DFT results

gas-phase protolysis TaH3Cp2 + CH3OH → TaH2(CH3O)Cp2 + H2
functional: ωB97X-D3(BJ)
Ta-H distance (reacting bond in the first reactant): 1.77 Å
Ta-H Mayer bond order (reacting bond in the first reactant): 0.92
Hirshfeld charge on the Ta in the first reactant: 0.25 e
H-O distance (reacting bond in the second reactant): 0.96 Å
H-O Mayer bond order (reacting bond in the second reactant): 0.98

reactant complex of the gas-phase protolysis TaH(NH2)2Cp2 + NH3 → Ta(NH2)3Cp2 + H2, singlet
functional: ωB97X-D3(BJ)
Ta-H distance (bond that the reaction breaks): 1.77 Å
Ta-H Mayer bond order (bond that the reaction breaks): 0.91
H-N distance (bond that the reaction breaks): 1.01 Å
H-N Mayer bond order (bond that the reaction breaks): 0.94
Ta-N distance (bond that the reaction forms): 2.31 Å
Ta-N Mayer bond order (bond that the reaction forms): 0.57

the gas-phase ligand exchange TaH2Br3 + BH3 → TaH3Br2 + BH2Br
functional: ωB97X-D3(BJ)
Ta-H distance (new bond in the first product): 1.74 Å
Ta-H Mayer bond order (new bond in the first product): 0.97
Hirshfeld charge on the Ta in the first product: 0.46 e
B-Br distance (new bond in the second product): 1.89 Å
B-Br Mayer bond order (new bond in the second product): 1.34
Hirshfeld charge on the B in the second product: 0.15 e